Q: What does MACE-MPA-0 (machine-learned potential) give for lonsdaleite Ge (uniaxial strain ∥ [11̄00]: +2%)?
A: The wavenumber of the lowest-lying optical phonon at the Brillouin zone centre (negative if imaginary) is 75.79 1/cm.